Simulation summary

Calculations on the (100) surface of Ta3Mo5 (I4mm) (4.5 Å film) with DFT (r2SCAN) yield a mean nearest-neighbor separation of 2.572 Å, a slab thickness d between the centres of the outermost atoms of 2.411 Å and a separation of the closest pair of atoms of 2.533 Å.
With r²SCAN+rVV10, we obtain for In substituting for Sn (6-fold site) in Sn4SbP2 (R-3m) (1 in 16) (remark: doubtful) an electronic density of states near the Fermi level (within about 0.4 eV) of 0.346 states/eV per atom.
With HISS, we obtain for the (110) surface of Sc4Te4Se (C2/m) (15.1 Å film) a computed band gap of 0.00 eV.
With hybrid DFT (HSE06), we obtain for a slab model of the (001) surface of AuIn (approximately 13 Å thick) (remark: doubtful) an electronic density of states near the Fermi level (within about 0.2 eV) of 0.317 states/eV per atom.
Calculations on a 2D sheet of CoIS (C2/m) (2L) with DFT (LDA) yield an ionization potential (IP) of 5.10 eV.
Calculations on a 2D sheet of GeSbSe (C2/m) (1 ML) with r²SCAN+D3(BJ) yield a formation enthalpy of 0.02 eV/atom.
With PET-OMAD-S (machine-learned potential), we obtain for Cu2Ga4P2S3Se (C2) a formation enthalpy of -0.51 eV/atom.
Calculations on Bi substituting for Sn in AuSn2 (C2/c) (1 in 16) with hybrid DFT (HSE06) yield a substitution energy of 0.18 eV.
With DFT (r2SCAN), we obtain for hydrogen substituting for oxygen (H_O) (site 1 of 6) in O12Y4Zr3 (P-1) (1 of 24 replaced) a net μ_spin per cell of 1 Bohr magnetons and a largest atomic spin magnetic moment of 0.194 Bohr magnetons.
With PET-OMAD-S (machine-learned potential), we obtain for ZrPdAg (P63/mmc) a B0 of 139 GPa.
Calculations on a neutral V vacancy (site 3 of 3) in V3Ta2NbC6 (P4mm) (48-atom cell, from the pure elements) with PET-MAD-S 1.6 (machine-learned potential) yield an E_f of 4.01 eV.
Calculations on a (11-20)-oriented AgCrTe2 surface (R-3m) (d_slab = 3.9 Å) with PBEsol+DMFT yield a long-time d-shell moment in the paramagnet (maximum over sites) of 3.586 Bohr magnetons and a maximum equal-time d-shell moment of 3.801 Bohr magnetons.
With hybrid DFT (HSE06), we obtain for arsenic substituting for tin (As_Sn) (next to 3 Ge and 1 Si) in ordered Sn0.125Ge0.4375Si0.4375 (Pm) (1 of 4 replaced) (remark: doubtful: it includes the strain energy of another functional's geometry) a substitution energy of 0.23 eV.
Calculations on V substituting for Nb in GaNbO4 (P2/c) (1 in 8) with hybrid DFT (HSE06) yield a computed largest spacing between adjacent energy levels near the Fermi level of 4.098 eV and a computed energy gap between occupied and unoccupied states of 4.098 eV.
With DFT (r2SCAN), we obtain for tantalum substituting for silver (Ta_Ag) in tetragonal AgInS2 (1 of 10 replaced) a unit-cell parameter a of 5.874 Å, a c lattice constant of 11.54 Å, an average nearest-neighbor distance at the 4-coordinate dopant site of 2.371 Å and a relative change in mean atomic volume of 1.151 %.
Calculations on Cu2FeMnTe4 (P-42m) with MACE-MPA-0 (machine-learned potential) (remark: not the ground state; doubtful: the cell and its end members may not have kept one structure) yield an alloy formation enthalpy from the P-43m parent compounds MnCu3Te4 and MnFe3Te4 of -38.22 meV atom⁻¹.
Calculations on a (100)-oriented Ca2CrN3 surface (P-1) (d_slab = 14.1 Å) with HISS yield a computed minimum direct band gap of 2.623 eV.
Calculations on vanadium substituting for cadmium (site 1 of 3) in Cd3Mg3Se2Te4 (P3m1) (1 of 9 replaced) with DFT (r2SCAN) yield a net μ_spin per cell of 3.001 Bohr magnetons and a largest atomic spin magnetic moment of 2.551 Bohr magnetons.
Calculations on a (001)-oriented NbSi surface (P2_13) (d_slab = 10.0 Å) with r²SCAN+rVV10 yield a work function Φ of 4.05 eV.
With hybrid DFT (HSE06), we obtain for Ag2Na2Se4Th (C2/m) a formation enthalpy of -1.18 eV/atom.
With DFT (r2SCAN), we obtain for a neutral zirconium vacancy (V_Zr) in AgCuZr (P-6m2) (supercell size: 36 atoms) an electronic density of states near the Fermi level (within about 0.4 eV) of 0.657 states/eV per atom.
Calculations on GeNiP3 (Cc) with PBEsol+DMFT yield a long-time d-shell moment in the paramagnet (maximum over sites) of 0.068 Bohr magnetons, a maximum equal-time d-shell moment of 1.014 Bohr magnetons and a m*/m_band of 1.107.
Calculations on a neutral Bi vacancy (site 1 of 2) in Ca8Bi5S (I-4) (28-atom cell) with WC (remark: doubtful: the average over energy may be far from the value at the Fermi level itself, and can even change the other way) yield an electronic density of states near the Fermi level (within about 0.4 eV) of 0.128 states/eV per atom.
With DFT (r2SCAN), we obtain for germanium substituting for tin (Ge_Sn) in AgPdSn4 (P4/mmm) (1 of 16 replaced) a substitution energy of 0.43 eV.
With r²SCAN+D3(BJ), we obtain for Pt2SSe4TaTe (Cm) an average distance d_avg from Se to the 3 nearest atoms of 2.562 Å and an average distance d_avg from S to the 3 nearest atoms of 2.465 Å.
Calculations on a (001)-oriented IrRh8 surface (I4/mmm) (d_slab = 5.7 Å) with r²SCAN+D3(BJ)+SOC (remark: doubtful: it includes the strain energy of another functional's geometry) yield a surface energy γ of 3.15 J m⁻².
With DFT (PBEsol), we obtain for a (101)-oriented L10 IrV surface (P4/mmm) (d_slab = 4.4 Å) a surface energy γ of 2.58 J m⁻².
With HISS, we obtain for a (001)-oriented In6LaNi4 surface (I-42m) (d_slab = 9.5 Å) (remark: doubtful: it includes the strain energy of another functional's geometry) a surface energy γ of 1.39 J m⁻².
With BLYP, we obtain for vanadium substituting for molybdenum in CoGaMo (F-43m) (1 of 8 replaced) (remark: doubtful: it includes the strain energy of another functional's geometry) a substitution energy of -0.34 eV.
With DFT (r2SCAN), we obtain for a (100)-oriented Bi2Mg2Sr surface (C2/m) (d_slab = 9.8 Å) a surface energy γ of 0.72 J m⁻².
With DFT (r2SCAN), we obtain for zinc substituting for chromium (Zn_Cr) in CrKS2 (R3m) (1 of 7 replaced) a unit-cell parameter a of 3.646 Å, a c lattice constant of 21.48 Å, an average nearest-neighbor distance at the 6-coordinate dopant site of 2.537 Å and a relative change in mean atomic volume of 0.550 %.
Calculations on zirconium substituting for tantalum (Zr_Ta) in Co2NbRu4Ta (Pmm2) (1 of 4 replaced) with r²SCAN+rVV10 yield an electronic density of states near the Fermi level (within about 0.4 eV) of 1.063 states/eV per atom.